We ran DFT-r2SCAN on RhIr₃ZnB₃ (rhodium iridium zinc boride) (Pmmm) and found that its V/N is 11.4 Å^3/atom.
When Gd₅AgS₈ (gadolinium silver sulfide) (I4̄) is calculated with DFT-r2SCAN, the m_e* is 1.00 mₑ.